- amorphous InGaZnO4 of low density (4.75 g/cm³), O atom (neighbours Ga at 1.81 Å (which has 4 O), Zn at 1.84 Å (3 O), Zn at 1.91 Å (4 O)), defect-free, quenched sample 7, 1 eV broadening, energy scale calibrated to ZnO's measured peak: LAK with a full core hole on r2SCAN geometries (remark: not checked against measurements; a learned potential made the glass) peak cross-section of the O K-edge absorption (the only peak) 1.15 Mb